| Crystal | Symmetry | System | Method | Remark | Result |
|---|---|---|---|---|---|
| corundum Al2O3 | R-3c | diffusion of the Cl_{O}-V_{O} complex, q = +1 | r2SCAN meta-GGA | At the highest saddle the closed shell isn't the lowest electronic state | barrier to migration along the (0 0 1) plane 4.98 eV; energy at the top of the highest solute-atom jump 4.73 eV; upper-bound migration barrier for 3D percolation 5.16 eV |
| 3C-SiC | - | diffusion of the Sb_{Si}-V_{Si} complex, q = +1, unpaired electrons: 2 | RPA+ on r2SCAN's orbitals | r2SCAN's gap at that k-point is only 0.49 eV in one structure, and the RPA is unsure at small gaps; The program warned of lost_moment; this method missed its lab check | E_mig for diffusion in three dimensions 6.36 eV |